Computed values

detailed balance with unit sticking on rev-vdW-DF2 gives AlCl₃ adsorbate on Ni₂Al₃(101̄1), Al-terminated (remark: this method missed its lab check on binding energies) a log10 k_des (s⁻¹) at 200 °C of -10.1, a log10 k_des (s⁻¹) at 300 °C of -5.5 and a log10 k_des (s⁻¹) at 400 °C of -2.4.